Calculations on Gd on Ga's site in α-Ga2O3 in R-3c with r²SCAN with HSE06 band edges + a polaron self-interaction correction (remark: such peaks were too low in GaN) yield an emission peak energy for radiative electron capture in charge state +1 of 2.46 eV.
Calculations on an O atom (bonded to 3 In and 1 Ga; 3.33 Å from the defect) at an O vacancy (charge 0; the missing O was bonded to 1 In and 2 Ga; nearest metals Ga at 1.7 Å, In at 2.0 Å, Ga at 2.1 Å, Ga at 3.0 Å and Zn at 3.3 Å) in non-crystalline InGaZnO4 formed by cooling at 270 kelvin per picosecond with r2SCAN (remark: not checked against measurements; a learned potential made the glass; with the core hole its sign may differ) yield an initial-state O 1s core-level binding energy shift relative to the O average in the defect-free film of -0.15 eV and a defect-induced initial-state shift in the O 1s binding energy of the same atom of -0.08 eV.